{"compound": "NbWMoSi6", "space_group": "Fmm2, #42", "method": "MACE-MPA-0 (machine-learned potential)", "remark": "without LO-TO splitting", "ω_max(Γ) [cm⁻¹]": 409}
{"compound": "ordered W0.5Mo0.5", "space_group": "Cmmm, #65", "method": "PBE", "remark": "without LO-TO splitting", "ω_max(Γ) [cm⁻¹]": 244}
{"compound": "InGa2AlO6", "space_group": "R3, #146", "method": "SevenNet-l3i5 (machine-learned potential)", "remark": "without LO-TO splitting", "ω_max(Γ) [cm⁻¹]": 647}
{"compound": "CsCl-type RuAl", "system": "-2.4% uniaxial strain along [110]", "method": "PBE", "remark": "without LO-TO splitting", "ω_max(Γ) [cm⁻¹]": 331}